DFT results

r2SCAN+rVV10 with HSE06 band edges + a hydrogenic model with r2SCAN's band mass run on CdTe (cadmium telluride), interstitial Au (Auᵢ), in the growth that favours it most, with chemical potentials relative to the elements of 0 eV for Au (remark: a lower state may be missing; not checked against measurements) finished: formation energy with Fermi level at valence band top (charge 0) = 1.85 eV
r2SCAN+rVV10 with HSE06 band edges run on gamma-indium monoselenide (space group R3m), interstitial Cr (Crᵢ), in the growth that favours it most, with chemical potentials relative to the elements of -0.2 eV for Cr (remark: a lower state may be missing; an unsure finite-size correction; not checked against measurements) finished: formation energy with Fermi level at valence band top (charge +3) = 0.91 eV
r2SCAN+rVV10 with HSE06 band edges run on wurtzite cadmium selenide, Nb substitutional on Cd (NbCd), in the growth that favours it most, with chemical potentials relative to the elements of -0.47 eV for Nb and 0 eV for Cd (remark: an unsure finite-size correction; not checked against measurements) finished: formation energy with Fermi level at valence band top (charge +3) = -0.49 eV
HSE06 hybrid DFT run on rhombohedral antimony telluride (space group R-3m), Sn substitutional on Sb (SnSb), with the pure elements as reservoirs (remark: an unsure finite-size correction; not checked against measurements) finished: formation energy with Fermi level at valence band top (charge -1) = -0.21 eV
r2SCAN+rVV10 with HSE06 band edges + a hydrogenic model with r2SCAN's band mass run on AlGaSb₂ (space group P-4m2), Mg substitutional on Al (MgAl), an ordered alloy, in the growth that favours it most, with chemical potentials relative to the elements of -0.82 eV for Mg and -0.48 eV for Al (remark: not checked against measurements) finished: formation energy with Fermi level at valence band top (charge 0) = 0.99 eV
HSE06 hybrid DFT run on WO₃ (tungsten trioxide) (space group P2₁/c), interstitial Fe (Feᵢ), with the pure elements as reservoirs (remark: a lower state may be missing; an unsure finite-size correction; a hybrid suits this metal reservoir poorly; not checked against measurements) finished: formation energy with Fermi level at valence band top (charge +6) = -9.98 eV
r2SCAN with HSE06 band edges + a polaron self-interaction correction run on Al₃GaP₄ (space group P-43m), K substitutional on Ga (KGa), an ordered alloy, in the growth that favours it most, with chemical potentials relative to the elements of -0.84 eV for K and -0.66 eV for Ga (remark: not converged with the cell's size; not checked against measurements) finished: formation energy with Fermi level at valence band top (charge -1) = 5.38 eV, formation energy with Fermi level in mid gap = 4.23 eV
r2SCAN with HSE06 band edges run on hafnon (hafnium silicate), Pt substitutional on Si (PtSi), in the growth that favours it most, with chemical potentials relative to the elements of 0 eV for Pt and -7.1 eV for Si (remark: an unsure finite-size correction; not checked against measurements) finished: formation energy with Fermi level at valence band top (charge -4) = 21.59 eV
r2SCAN with HSE06 band edges run on AlGa₃P₄ (space group P-43m), Gd substitutional on Al (GdAl), an ordered alloy, in the growth that favours it most, with chemical potentials relative to the elements of -3.63 eV for Gd and -1.43 eV for Al (remark: not converged with the cell's size; the defect may not keep this charge in a larger cell; the guest's 4f shell is frozen; not checked against measurements) finished: formation energy with Fermi level at valence band top (charge -1) = 5.23 eV, formation energy with Fermi level at valence band top (charge -2) = 7.98 eV
r2SCAN+rVV10 with HSE06 band edges run on Al2SbAs (space group P-4m2), Sn on As's site, an ordered alloy, in the growth that favours it most, with chemical potentials relative to the elements of 0 eV for Sn and -1.22 eV for As (remark: not converged with the cell's size; not checked against measurements) finished: formation energy with Fermi level at valence band top (charge +1) = 1.03 eV
r2SCAN+rVV10 with HSE06 band edges run on In3AlAs4 (space group P-43m), I on As's site, an ordered alloy, in the growth that favours it most, with chemical potentials relative to the elements of -1.06 eV for I and -0.72 eV for As (remark: not converged with the cell's size; not checked against measurements) finished: formation energy with Fermi level at valence band top (charge +2) = -0.05 eV, formation energy with Fermi level in mid gap = 0.99 eV
r2SCAN with HSE06 band edges run on tetragonal PbTiO3 (space group P4mm), Ba on Pb's site, in the growth that favours it most, with chemical potentials relative to the elements of -5.79 eV for Ba and -1.49 eV for Pb (remark: not checked against measurements) finished: formation energy with Fermi level at valence band top (charge 0) = 0.07 eV, formation energy with Fermi level in mid gap = 0.07 eV
r2SCAN with HSE06 band edges run on MgZnO2 (space group Pmc21), Ru on Mg's site, an ordered alloy, in the growth that favours it most, with chemical potentials relative to the elements of 0 eV for Ru and -4.15 eV for Mg (remark: the host itself is unstable; the chemical potentials are unsure; the defect may not keep this charge in a larger cell; an unsure finite-size correction; not checked against measurements) finished: formation energy with Fermi level at valence band top (charge +4) = -1.93 eV
r2SCAN+rVV10 with HSE06 band edges run on hexagonal molybdenum ditelluride, interstitial Mn (Mnᵢ), in the growth that favours it most, with chemical potentials relative to the elements of -0.9 eV for Mn (remark: a lower state may be missing; not checked against measurements) finished: formation energy with Fermi level at valence band top (charge +1) = 1.68 eV, formation energy with Fermi level at valence band top (charge 0) = 1.79 eV, formation energy with Fermi level at valence band top (charge -1) = 2.99 eV, formation energy with Fermi level in mid gap = 1.79 eV
r2SCAN with HSE06 band edges run on Zn₄SeS₃ (space group P-43m), Ge substitutional on Se (GeSe), an ordered alloy, in the growth that favours it most, with chemical potentials relative to the elements of 0 eV for Ge and -1.7 eV for Se (remark: not checked against measurements) finished: formation energy with Fermi level at valence band top (charge +3) = 0.90 eV, formation energy with Fermi level at valence band top (charge +2) = 1.18 eV, formation energy with Fermi level at valence band top (charge +1) = 1.47 eV, formation energy with Fermi level at valence band top (charge 0) = 2.50 eV, formation energy with Fermi level at valence band top (charge -1) = 4.21 eV, formation energy with Fermi level at valence band top (charge -2) = 6.64 eV
r2SCAN with HSE06 band edges run on orthorhombic perovskite lead zirconate (space group Pbam), Be substitutional on Zr (BeZr), in the growth that favours it most, with chemical potentials relative to the elements of -4.85 eV for Be and -9.04 eV for Zr (remark: not checked against measurements) finished: formation energy with Fermi level at valence band top (charge 0) = 3.31 eV, formation energy with Fermi level at valence band top (charge -2) = 4.67 eV, formation energy with Fermi level in mid gap = 0.82 eV